First-principles data

harmonic transition-state theory on r2SCAN+rVV10//rev-vdW-DF2 predicts that the elementary step CH3CH2I* → CH2CH2I* + H* on Br-covered Mo(110) with 5.3 preadsorbed Br atoms per nm² (1.12 nm² surface supercell) (remark: the same calculation in rev-vdW-DF2 missed its lab check on clean surfaces' barriers; the layer rearranges into a higher form than its reference, and a lower one may exist; any barrier to entering the layer is left out; the saddle is mainly another motion than the bond's breaking; further bonds break past the saddle) has a common logarithm of the reaction probability per surface collision from the gas phase at 300 °C, layer blocking not included of 0.0. harmonic transition-state theory on optB88-vdW//rev-vdW-DF2 predicts that the step CH3CH2OH* → CH2CH2OH* + H* on DMBD-precovered Ru(0001) (1.3 DMBD/nm²) (1.59 nm² cell, dmbd: 2,3-dimethylbutadiene) (remark: the same calculation in rev-vdW-DF2 missed its lab check on clean surfaces' barriers; any barrier to entering the layer is left out) has a common logarithm of the reaction probability per surface collision from the gas phase at 300 °C, layer blocking not included of -3.3.